First-principles data

When the V_Ga–O_As complex in zinc-blende gallium arsenide (space group F4̄3m) (charge -1, spin 1/2, about Cs symmetry, nucleus: As with 4 Ga at 2.45 to 2.47 Å, 4.16 Å from the atom with the most spin, mean of 2 alike, the lower in isotropic coupling's size of 2 such) is calculated with DD-PBE0 on HSE06 geometries (remark: rough, as it's sensitive to the k-mesh), the quadrupole coupling constant e²qQ/h of ⁷⁵As is 9.36 MHz.